Simulation summary

* Ni3BiN (Cmcm): r²SCAN+rVV10 ΔEf 0.2 eV per atom